polar orthorhombic (Pca21) ZrO2 with Sr on 3.12% of the cation sites and compensating vacancies on 1.56% of the O sites, (111) film at -1% biaxial strain, one quasi-random Zr31SrO63 cell / DFT (PBEsol) (remark: not checked against measurements) / lattice constant a: 5.244 Å / lattice constant b: 5.038 Å / lattice constant c: 5.078 Å
reaction AlH(Me-amd)* → Al(Me-amd)* + H* on Al/Co-terminated CoAl(110), Me-amd: N,N'-dimethylacetamidinate / harmonic transition-state theory on optB88-vdW//rev-vdW-DF2 (remark: the same calculation in rev-vdW-DF2 missed its lab check on barriers) / log10 of the backward rate constant in s⁻¹ (300 °C, per site at unit coverages): 12.4
amorphous InGaZnO4 (cooled at 270 K/ps), In atom (with a share of the trapped electrons; neighbours O at 2.15, 2.19, 2.33 and 2.42 Å; nearest metal Zn at 2.72 Å; 2.77 Å from the defect) at an O vacancy holding one H (charge -1; as H on metal; the missing O was bonded to 2 In and 2 Ga; nearest metals Ga at 2.1 Å, In at 2.4 Å, Ga at 2.4 Å, In at 2.8 Å and In at 3.2 Å) / DFT (r2SCAN) (remark: not checked against measurements; a learned potential made the glass; it may ionize in a larger cell; metals trap two of the electrons, and in HSE06 such forms are almost never as stable as charge +1; includes a lasting rearrangement of the glass; without the cell's charged background, about 0.2 eV higher per unit of positive charge; with the core hole its sign may differ) / initial-state In 1s binding-energy shift (relative to its element's mean in the defect-free film): 0.15 eV / initial-state In 1s binding-energy shift (relative to the same atom without the defect): 0.38 eV
Ti(NH)I4(ads) on TiN(100) with N/Ti termination / rev-vdW-DF2 / net Bader charge on the adsorbate: -1.20 e / work function change on adsorption (one adsorbate per 1.07 nm²): 2.22 eV / highest harmonic wavenumber of the adsorbate: 3416 cm-1
bond-breaking step that turns adsorbed CH2CHCH2 into adsorbed CH2CHCH plus hydrogen adatom on Al/Ni-terminated NiAl(110) / rev-vdW-DF2 / C-H distance in the transition state (breaking bond): 1.79 Å / magnitude of the transition state's imaginary frequency (rigid slab): 688 cm-1 / net Bader charge on the adsorbate in the transition state: -1.25 e / zero-point correction to the forward barrier: -0.17 eV
dissociative attachment process e + VH3 → H + VH2⁻ in the gas phase / CCSD(T)//ωB97X-D3(BJ) (remark: not checked against measurements) / thermochemical threshold energy at 0 K: 1.59 eV
the gas-phase dissociative electron attachment e⁻ + Ta(tBu)Cl4 → Ta(tBu)Cl3 + Cl⁻ / ωB97M-V//ωB97X-D3(BJ) (remark: not checked against measurements) / thermochemical threshold energy at 0 K: 0.02 eV
exchange reaction Zn(CH3)2(g) + AlCl3(g) → Zn(CH3)Cl(g) + Al(CH3)Cl2(g) / r²SCAN-D4//ωB97X-D3(BJ) (remark: not checked against measurements) / reaction enthalpy at 298 K: -17.6 kJ/mol
amorphous In-Ga-Zn oxide (In:Ga:Zn = 1:3:6), Zn atom (bonded to 4 O; to 5 O without the defect; 2.25 Å from the defect) at an O vacancy holding one H (charge +1; as H on metal; the missing O was bonded to 2 Ga and 1 Zn; nearest metals Ga at 1.8 Å, Zn at 2.3 Å, Ga at 2.3 Å, Zn at 3.1 Å and Ga at 3.1 Å) / HSE06 on r²SCAN geometries (remark: such values missed their lab check; a learned potential made the glass) / quadrupole coupling C_Q of ⁶⁷Zn: 22.2 MHz
gas-phase reaction MgCp(NH2) → MgCp + NH2 / ωB97M(2)//PBE0-D3(BJ) (remark: not checked against measurements) / bond dissociation enthalpy at 298 K: 341.8 kJ/mol
initially bare (10-10)-oriented AlN after a surface uptake of 1.1 × 10¹⁴ HBr/cm², 0.93 nm² cell / r²SCAN+rVV10 (remark: from a provisional projection) / mean ICOHP of the intact back bonds to Al before the modification (surface N bonded to 1 H of the added atoms): -6.81 eV / mean ICOHP of the intact back bonds to Al after the modification (surface N bonded to 1 H of the added atoms): -5.45 eV
ZnO (P63mc) with Zr on 2.78% of the Zn sites (1.2×10²¹ cm⁻³), periodic array of neutral dopants, at the undoped r2SCAN lattice, no spin-orbit coupling / TASK on r²SCAN geometries (remark: not checked against measurements) / Fermi level above the conduction band edge: 1.587 eV
mono-F-terminated Si(111), one F per top-layer Si, etch step (*Si)3Si• + C2F6(g) → (*Si)3SiF + CF3(CF2)(g) (the dangling bond taking F from C2F6), 1.15 nm² cell / r²SCAN+rVV10 (remark: this method missed its lab check on barriers; semilocal DFT tends to lower or remove radicals' barriers) / activation barrier (from the adsorbed state): 1.02 eV / transition-state energy (relative to the separated reactants): 0.75 eV / reverse barrier (from the adsorbed products): 1.35 eV / overall barrier (largest rise from any state to a later one, desorption included): 1.02 eV
otherwise bare Al0.5Ga0.5N(10-10), reaction H* + H* → H2(g) (recombinative desorption) at two bonded surface atoms (Ga-H and N-H), 1.27 nm² cell / r²SCAN+rVV10 (remark: this method missed its lab check on barriers; one random arrangement of the alloy) / activation barrier: 2.44 eV / reverse barrier (from the adsorbed products): 0.70 eV
one Co atom adsorbed on the Cu(100) slab with an applied equibiaxial tensile strain of 1.5% / transition-state theory on r²SCAN+rVV10 (remark: not checked against measurements; the prefactor is assumed, and may be tenfold off) / rate per path of exchange with a surface atom (25 °C): 0.18 s⁻¹ / rate per path of exchange with a surface atom (100 °C): 85 s⁻¹ / rate per path of exchange with a surface atom (250 °C): 96000 s⁻¹ / rate per path of exchange with a surface atom (400 °C): 4.7e+06 s⁻¹
cleavage of the Si–H bond in Si(SiH3)3-H (Si cluster model) by aqueous H2F3⁻, 3 further explicit waters, etchant at 1 mol/L, associative path / ωB97M-V/SMD//B3LYP-D4 (remark: this method missed its lab check) / electronic energy of the reactant complex relative to the separated reactants: -21.7 kJ/mol / electronic energy of the first transition state relative to the separated reactants (Si-F forms and 3 H transfers): 27.0 kJ/mol / electronic energy of the intermediate relative to the separated reactants (adduct): 11.6 kJ/mol / electronic energy of the second transition state relative to the separated reactants (Si-H breaks and H transfer): 36.7 kJ/mol / electronic energy of the product complex relative to the separated reactants: -61.1 kJ/mol
Ge–Ge oxidation in GeHF2–GeH3 (Ge cluster model) by CH3CO3H(aq), 3 further explicit waters, etchant at 1 mol/L, an alternative to the lowest path found, one-step oxidation / ωB97M-V/C-PCM//B3LYP-D4 (remark: this method missed its lab check; probably too high, as this functional overestimates saddles with a long O-O bond; ωB97M-V's barriers for Ge and SiGe are far above those from measured etch rates) / Gibbs energy barrier at 25 °C (largest rise from the reactants or any minimum reached first): 129.7 kJ/mol
thin melt-quenched Ru film on MnP-structured NiSi(010), layer of 30 atoms per nm², mean of 2 samples, 114 Å² surface cell / LAK + Boltzmann transport (remark: the same calculation in r2SCAN missed its lab check on pure metals; a learned potential made the layer; so thin a layer can crystallize, which makes the result depend on the cell) / diffuseness 1 - p of electron scattering (share of drift momentum lost, 0 if specular): 0.832 / added resistivity times thickness per surface of a thick film (averaged over current directions): 18.10 μΩ cm nm / added resistivity times thickness per surface of a thick film (current along [100]): 14.04 μΩ cm nm / added resistivity times thickness per surface of a thick film (current along [001]): 22.15 μΩ cm nm
an isolated pair of neutral O and Sn atoms, lowest electronic state found, relative to the separate atoms / scalar-relativistic PBE0 (remark: not checked against measurements) / interaction energy (1.1 Å apart): 37.79 eV / interaction energy (1.2 Å apart): 20.22 eV / interaction energy (1.3 Å apart): 9.057 eV / interaction energy (1.4 Å apart): 2.215 eV / interaction energy (1.5 Å apart): -1.799 eV / interaction energy (1.6 Å apart): -3.995 eV
alpha-Al2O3, vanadium dopant on an Al site / DD-RSH-CAM (remark: this method missed its lab check on levels) / emission width at 300 K (hole capture at charge -1): 0.81 eV
wurtzite GaN in P63mc, interstitial Ru, net spin 1 μB at charge +1 and 0 μB at charge 0, in a metastable form at charge +1 / DFT (r2SCAN) (remark: one charge is never the lowest (negative U); the spin is unsure) / mass-weighted displacement ΔQ between the charge states (+1/0): 1.24 amu^½ Å / largest displacement of an atom between the charge states (+1/0): 0.09 Å
gaseous SiPhF3, name: trifluoro(phenyl)silane / binary-encounter-Bethe (BEB) theory on Hartree-Fock orbitals with an ωB97M-V threshold (remark: not checked against measurements) / peak total electron-impact ionization cross section: 16.1 Å² / electron energy at the peak of the ionization cross section: 88 eV
free pair of neutral silicon and indium atoms, lowest electronic state found, spin-unrestricted / scalar-relativistic r²SCAN / net number of unpaired spins (1.2 Å apart): 1 / net number of unpaired spins (1.3 Å apart): 1 / net number of unpaired spins (1.4 Å apart): 1 / net number of unpaired spins (1.5 Å apart): 1 / net number of unpaired spins (1.6 Å apart): 1 / net number of unpaired spins (1.8 Å apart): 1
asymmetric 40.5° grain boundary (5 -14 3)/(-5 -13 6) (Σ23) in fcc Au / PBEsol+SOC + Landauer transport (remark: the same calculation in r2SCAN missed its lab check; a form of nearly equal energy has another resistance; may not be converged) / specific resistance: 0.305 fΩ m² / mean electron reflection probability (incident from the (5 -14 3) grain): 21.5 % / mean electron reflection probability (incident from the (-5 -13 6) grain): 20.8 % / Landauer conductance per area: 0.6922 ×10¹⁵ S/m²
Al in Fm-3m, cubic, self-supporting film (orientation (111), thickness 1.15 nm), 5 atomic layers, with 7.3 Cl atoms/nm² adsorbed in an ordered layer on the top face, 300 K, current along [1-21] / RPBE on rescaled r²SCAN geometries (remark: not checked against measurements; the adsorbed atoms are so close that they probably repel and overlap) / ballistic conductance per width (Fermi level shifted by -0.2 eV): 13.5 G₀/nm / ballistic conductance per width (Fermi level shifted by -0.1 eV): 13.1 G₀/nm / ballistic conductance per width (Fermi level shifted by +0.1 eV): 15.0 G₀/nm / ballistic conductance per width (Fermi level shifted by +0.2 eV): 14.6 G₀/nm
clean molybdenum (110) surface, full inhibitor layer of butyltrihydroxysilane (bound by Si(nBu)(OH)3 → SiC4H11O3* + ½ H2), 1.54 nm² cell, 5.2 molecules per nm² / r²SCAN+rVV10 (remark: its electronic state is in doubt; some protons have moved) / mean length of the O-Mo bonds to the surface: 2.24 Å / mean Bader charge of a molecule's largest adsorbed fragment: -0.69 e / change in the cell's dipole moment from the uninhibited surface (positive if its positive end points outward): 1.86 e Å
t-HfO2 (110) slab in vacuum (P42/nmc, 6 cation layers), indexed on a 3.6 × 3.6 × 5.2 Å cell, with 2 × (O replaced by 2 F) on each face per 26 Å² cell / r²SCAN+rVV10 (remark: the same calculation in HSE06 missed its lab check; it may have no barrier to the lower form; only metastable; the k-mesh can miss a band edge) / ionisation energy (from the bulk band edge, mean of both faces): 8.29 eV
aqueous cleavage of the B-O bond of B(OH)2-OSi(OH)3 (a cluster model of borosilicate glass) by HF2⁻ with NH4⁺, 3 further explicit waters, etchant at 1 mol/L, its parts already together, associative path / ωB97M-V/C-PCM//B3LYP-D4 (remark: this method missed its lab check; the change with temperature is unreliable) / log10 of the Eyring rate per bond in s⁻¹ (80 °C, 1 mol/L of preassociated etchant): 4.3
(100) surface of β-ZrF4, reaction ZrCl2* + F* + HCl(g) → ZrCl3* + HF(g) at a top Zr atom (originally bonded to 6 F), 1.54 nm² cell / r²SCAN+rVV10 (remark: not checked against measurements; a state may be metastable) / reaction energy of the ligand's uptake: 0.60 eV
gas-phase dissociative electron attachment e⁻ + SnMe3(SiH3) → SnMe3⁻ + SiH3 / ωB97M-V//ωB97X-D3(BJ) (remark: not checked against measurements) / thermochemical threshold energy at 0 K: 1.33 eV
one Au atom on free-standing graphene with a trivacancy / r²SCAN+rVV10 (remark: this method missed its lab check) / binding energy (at its deepest site, against the free atom, positive if bound): 5.12 eV / energy relative to bulk Au (at its deepest site): -1.31 eV / energy relative to an adatom on the pristine sheet (at its deepest site): -4.62 eV
Pd2Al3 in P-3m1, trigonal, atomic site-swapping disorder, long-range order parameter 0.00, where 1 is ordered and 0 random / r²SCAN on PBEsol geometries (remark: the lattice partly rebuilt itself on relaxing; a cell changed shape, which a film might not allow; not fully relaxed) / rough share of the projected density of states at the Fermi level (on Al): 25 % / rough share of the projected density of states at the Fermi level (on Pd): 75 %